Simulation summary

| Crystal | Symmetry | Case | Theory | Valence band maximum below the vacuum level [eV] |
|---|---|---|---|---|
| ScAlO3 | C2/m | (100) surface, 18.5 Å film | PBE | 6.5 |